First-principles data

formula & symmetry & case & theory & remark & result \\
\hline
a-GeSe2 & - & reaction Se-Se + CH3OH → Se-OCH3 + H-Se of one molecule with one Se-Se bond, at one 2.36 Å bond picked for a low transition state, with the attacked Se bonded to 1 Ge and 1 Se, and the leaving Se to 1 Se and 1 Ge at an angle of 101° to the bond, with the molecule beside it, before it reacts & r2SCAN+rVV10 & a learned potential made the glass & Bader charge on the attacked Se atom -0.22 e; leaving Se Bader charge -0.25 e; partial charge (Bader) on the molecule's O -1.18 e; q_Bader(transferred H) 0.61 e \\
silicon carbide (SiC) & P63mc & interstitial He atom at the C-type core of the Frank partial of vacancy character, 4H polytype, b = 1/4[0001], ξ along ⟨11-20⟩, faulted (0001) plane, lowest-energy core among those searched, 12.3 Å line length per defect & HSE06 on r2SCAN geometries & the same calculation in r2SCAN missed its lab check in Si; the clean core has a lower form, which was corrected for; the core shifts or is rebuilt, so it depends on the defects' spacing; an electronic state is unsure & defect–dislocation binding energy for q = 0, positive for attraction 0.39 eV \\